VPt₇Si₅Ge₃ (Pm); MS2; density of states within about 0.4 eV of the Fermi energy: 0.358 states/eV per atom
PdCo3Si4 (R3); GGA-PBE; bulk modulus B: 199 GPa
SnMoS₄ (Cm), -0.8% [010] uniaxial strain; PBE+D3(BJ); lattice parameter a: 11.43 angstrom; b-axis length: 3.328 angstrom; c lattice constant: 6.264 angstrom; mass per unit volume: 4.865 g/cm3; average nearest-neighbor distance ⟨dNN⟩: 2.438 angstrom; shortest Mo–X distance (X in the first shell): 2.376 angstrom
Cs₄InVP₄ (I222), under +2.25% shear between [010] and [100]; r²SCAN0 (remark: doubtful: the step to a band edge, which was taken from another method's bands, may not hold here); calculated band gap: 2.2 eV
TaSiC₂ (R3m); r²SCAN; bulk modulus B: 211 GPa
Ni₂GaBi (Pmc2₁), +2.4% [001] uniaxial strain; GGA-PBEsol; longest Bi–X distance (X = first-shell neighbor): 2.677 angstrom; mean ε_trans: -1.048 %
Co₃CdN (Pm3̄m), ISPIN = 1; GGA-PBE; calculated band gap: 0.0 eV
NbSTe (P-3m1); rev-vdW-DF2; volume per atom: 23 Å³ per atom
Mg₂ZnO₃ (P3̄m1), -0.8% [11̄00] uniaxial strain; r²SCAN; lattice parameter a: 2.973 angstrom; c lattice constant: 7.313 angstrom; mass per unit volume: 4.782 g/cm3; average nearest-neighbor distance ⟨dNN⟩: 2.090 angstrom; shortest Zn–X distance (X in the first shell): 2.122 angstrom; longest Zn–X distance (X = first-shell neighbor): 2.141 angstrom
In5AlP6 (P-4m2), at 6 GPa; LDA; harmonic mean of the directional hole effective masses: 0.181 m0
Ti₃VWC₅ (R3m); GFN1-xTB (tight binding); single-crystal elastic constant C44: 160.1 GPa; Voigt-Reuss-Hill Poisson ratio ν_VRH: 0.276; longitudinal acoustic velocity (polycrystalline average): 7.708 km s⁻¹; speed of sound (shear waves, polycrystal): 4.285 km s⁻¹; Debye characteristic temperature from elastic data: 675.6 K
FePtCo6 (P4/mmm); RPBE; volume per atom: 12 Å³ per atom
RbCa₄AsO₃ (P6̄m2), same cell size and shape as KCa₄AsO₃; PBE0@PBE; calculated Eg (direct): 3.127 eV
PrCr₂B₂ (Fddd); GGA-PBE (remark: 4f levels left out); calculated Eg sampled on the k-grid (possibly larger than the full-zone gap, set to 0 when less than 0.1 eV): 0.00 eV
monoclinic HfO2 (P21/c); GGA-PBEsol; harmonic mean of the directional hole effective masses: 2.381 m0
vacancy-ordered double perovskite Cs2PbCl6 (Fm-3m), at 1.5 GPa; HSE; calculated band gap: 2.3 eV
Cd3PbSe4 (Pm-3m); GGA-PBEsol; calculated band gap: 0.0 eV
LiMg₂Pt (Fm3̄m), (111) in-plane biaxial strain of +2%; PET-OMAD-S (machine-learned potential); lowest zone-centre optic mode frequency (negative when imaginary): 136.6 cm⁻¹
ordered CuCl₀.₂₅I₀.₇₅ (Cm); HSE03; calculated band gap: 2.1 eV
Ga2SeS, sheet, +1% biaxial strain in its plane; LDA (remark: doubtful); harmonic mean of the directional hole effective masses: 2.922 m0
ZnIn₂Se₄ (zinc indium selenide) (I4̄); HSE06@PBE; calculated band gap: 1.7 eV; vs observed: band gap 1.74 eV (thiogallate, 300 K, indirect, optical)
MoSTe (R3m), (0001) in-plane biaxial strain of -1.6%; r²SCAN+D3(BJ); lattice parameter a: 3.298 angstrom; c lattice constant: 19.85 angstrom; mass per unit volume: 6.813 g/cm3; average nearest-neighbor distance ⟨dNN⟩: 2.508 angstrom; shortest Mo–X distance (X in the first shell): 2.411 angstrom; longest Mo–X distance (X = first-shell neighbor): 2.701 angstrom
ordered HgSe₀.₅Te₀.₅ (R3m), (101̄0) in-plane biaxial strain of +3%; MACE-MPA-0+D3(BJ) (machine-learned potential); E(ε) − E(0): 9.773 meV atom⁻¹; average in-plane normal stress (+ tensile, − compressive): 1.610 GPa
ordered Mo₀.₅W₀.₅O₃ (P4/mmm); r²SCAN; volume per atom: 14 Å³ per atom